First-principles data

[DFT-r2SCAN] InAlP2 (P-4m2) doped with cadmium to 3.4×10²⁰ cm⁻³ (3.12% of the aluminum sites), ordered alloy, neutral dopants in a periodic supercell, undoped r2SCAN lattice parameters, without SOC (remark: not checked against measurements): band velocity at EF normalised to the undoped value after correction for band folding by the dopant array = 0.95, fraction of spectral weight remaining in the unfolded band at the Fermi surface (FS) = 75 %, Cd band character at EF = 3.2 %, contribution of the replaced host atom to the band at the Fermi surface before doping = 0.2 %
[TASK on r2SCAN geometries] bulk BP (F-43m) in which Ge substitutes for 6.25% of the P (N_Ge = 2.7×10²¹ cm⁻³), periodic neutral impurities, r2SCAN lattice of the undoped host, spin-orbit coupling neglected (remark: not checked against measurements): band velocity at EF normalised to the undoped value after correction for band folding by the dopant array = 0.98, fraction of spectral weight remaining in the unfolded band at the Fermi surface (FS) = 78 %, Ge band character at EF = 11 %, contribution of the replaced host atom to the band at the Fermi surface before doping = 3.7 %
[TASK on r2SCAN geometries] wz-CdSe (P6_3mc) with Al substituting on 6.25% of the Cd sites, 1.1×10²¹ cm⁻³, periodically repeated neutral impurity, at the pure host's r2SCAN+rVV10 lattice constants, SOC not included (remark: not checked against measurements): band velocity at EF normalised to the undoped value after correction for band folding by the dopant array = 1, fraction of spectral weight remaining in the unfolded band at the Fermi surface (FS) = 94 %, Al band character at EF = 2.9 %, contribution of the replaced host atom to the band at the Fermi surface before doping = 3.3 %
[LAK on r2SCAN+rVV10 geometries] 2H-WSe2:Cl (P63/mmc, [Cl] = 5.0×10²⁰ cm⁻³, 1.56% of Se sites), bulk layered structure, periodically repeated neutral impurities, r2SCAN+rVV10 lattice of the pure host, spin-orbit coupling not included (remark: not checked against measurements; the mass is rough, as the band is strongly mixed): band velocity at EF normalised to the undoped value after correction for band folding by the dopant array = 0.93
[HSE06 on r2SCAN geometries] 7.6×10²⁰ cm⁻³ Mg-doped SiC (polytype 3C, F-43m, C-site dopant fraction 1.56%), neutral impurities periodically arranged on sites of 3m symmetry, undoped crystal's r2SCAN cell dimensions, no spin-orbit interaction (remark: not checked against measurements; another form is close in energy, and other methods may prefer it): doped-to-pristine valence band velocity ratio with band folding removed, at the level reached by one hole per dopant = 0.90, retained spectral weight of the unfolded valence band at the energy corresponding to one hole per dopant = 83 %, percentage of valence-band character on Mg at the hole Fermi level for one hole per dopant = 0.1 %, valence-band character on the replaced host atom in the undoped crystal at the one-hole-per-dopant Fermi level = 1.1 %
[TASK on r2SCAN geometries] Zn-site-doped InGaZnO4 (R3m, Hf/(Hf + Zn) = 4 at.%, N_Hf = 4.9×10²⁰ cm⁻³), non-SOC calculation, crystal with distinct Ga and Zn layers, ordered array of charge-neutral dopants, undoped lattice constants from r2SCAN (remark: not checked against measurements): band velocity at EF normalised to the undoped value after correction for band folding by the dopant array = 1.02, fraction of spectral weight remaining in the unfolded band at the Fermi surface (FS) = 97 %, Hf band character at EF = 0.3 %, contribution of the replaced host atom to the band at the Fermi surface before doping = 0.3 %
[LAK on r2SCAN geometries] InSb (F-43m) with S on 3.12% of the Sb sites (4.5×10²⁰ cm⁻³), periodic array of neutral dopants, at the undoped r2SCAN+rVV10 lattice, no spin-orbit coupling (remark: not checked against measurements): band velocity at EF normalised to the undoped value after correction for band folding by the dopant array = 0.98, fraction of spectral weight remaining in the unfolded band at the Fermi surface (FS) = 90 %, S band character at EF = 3.7 %, contribution of the replaced host atom to the band at the Fermi surface before doping = 1.5 %
[LAK on r2SCAN geometries] InAs (F-43m) with P on 3.12% of the As sites (5.6×10²⁰ cm⁻³), periodic array of neutral dopants, at the undoped r2SCAN+rVV10 lattice, no spin-orbit coupling (remark: not checked against measurements): doped-to-undoped conduction band velocity ratio at the filling level for one electron per dopant, corrected for supercell band folding = 0.99, conduction-band spectral weight after unfolding, at the energy one electron per impurity atom would reach = 100 %, fraction of conduction-band weight on phosphorus at the level one electron per dopant would fill to = 1.3 %, CB weight on replaced host atom (undoped, at EF for n = N_dopant) = 1.2 %
[TASK on r2SCAN geometries] I-doped ZnSe (F-43m, 6.9×10²⁰ cm⁻³, 3.12% of Se sites substituted), periodic neutral impurities, r2SCAN lattice of the undoped host, spin-orbit coupling neglected (remark: not checked against measurements): band velocity at EF normalised to the undoped value after correction for band folding by the dopant array = 1, fraction of spectral weight remaining in the unfolded band at the Fermi surface (FS) = 96 %, I band character at EF = 1.0 %, contribution of the replaced host atom to the band at the Fermi surface before doping = 1.7 %
[LAK on r2SCAN geometries] wurtzite-phase CdS (P6_3mc) with an In concentration of 2.8×10²⁰ cm⁻³ (1.39% of the Cd sites), periodically repeated neutral impurity, at the pure host's r2SCAN+rVV10 lattice constants, SOC not included (remark: not checked against measurements): band velocity at EF normalised to the undoped value after correction for band folding by the dopant array = 0.97, fraction of spectral weight remaining in the unfolded band at the Fermi surface (FS) = 92 %, In band character at EF = 6.0 %, contribution of the replaced host atom to the band at the Fermi surface before doping = 0.7 %
[TASK on r2SCAN geometries] Si3Ge (P-4m2) doped with tellurium to 3.8×10²⁰ cm⁻³ (3.12% of the germanium sites), ordered alloy, neutral dopants in a periodic supercell, undoped r2SCAN lattice parameters, without SOC (remark: not checked against measurements; the mass is rough, as the band is strongly mixed): band velocity at EF normalised to the undoped value after correction for band folding by the dopant array = 0.97
[HSE06 on r2SCAN geometries] β-Ga2O3 (C2/m) with As on 4.17% of the Ga sites (1.6×10²¹ cm⁻³), periodic array of neutral dopants, site beside 6 O, at the undoped r2SCAN lattice, site symmetry m, no spin-orbit coupling (remark: not checked against measurements; another form is close in energy, and other methods may prefer it): doped-to-undoped conduction band velocity ratio at the filling level for one electron per dopant, corrected for supercell band folding = 0.95, conduction-band spectral weight after unfolding, at the energy one electron per impurity atom would reach = 89 %, fraction of conduction-band weight on arsenic at the level one electron per dopant would fill to = 1.9 %, CB weight on replaced host atom (undoped, at EF for n = N_dopant) = 2.1 %